Al₂ZrN₂ (aluminum zirconium nitride) (R-3m), in the Sc₂ZrN₂ lattice; rVV10; average DOS within approximately ±0.2 eV of the Fermi level: 0.235 states/eV per atom